Calculated properties

As measured, unstrained TiO2 (brookite, Pbca) has a band gap of 3.2 eV (approximate). Calculations on brookite TiO2 (+1.6% uniaxial strain along [001], other dimensions held) with vdW-DF3-opt1 yield a calculated smallest direct gap of 2.381 eV.

Calculations on ScNaS2 (R-3m, rhombohedral) with PBEsol (remark: without LO-TO splitting) yield a highest zone-center phonon frequency of 340 cm⁻¹.

Calculations on GaAl2N2As (P3m1, trigonal) with PBEsol yield a density of states within about 0.2 eV of the Fermi level of 0.191 states/eV per atom.

With SevenNet-l3i5 (machine-learned potential), we obtain for AuRh2Co (I-4m2, tetragonal) a volume of 14 Å³ per atom.